crystal & symmetry & theory & hyperbolic spectral bandwidth Δ(ħω) [eV] & average interband ε₂ between 800 and 2500 nm \\
\hline
PtAg2Zn5 & I4/mmm & r²SCAN & 0.00 & 33 \\
Ca3LaGa2 & Pmc21 & r²SCAN & 0.00 & 30 \\
intermetallic CaMgAl & #59 & r²SCAN & 0.54 & 32 \\
intermetallic Sc$_3$AuZn$_2$ & #164 & r²SCAN & 0.00 & 20 \\
yttrium palladium telluride Y$_5$Pd$_2$Te & #140 & r²SCAN & 0.00 & 37 \\
intermetallic Y$_5$RhZn$_4$ & #123 & r²SCAN & 0.00 & 19 \\
La3Au4Zn2 & Amm2 & r²SCAN & 0.00 & 37 \\
hafnium titanium niobium nitride HfTi$_2$NbN$_4$ & #10 & r²SCAN & 0.00 & 29 \\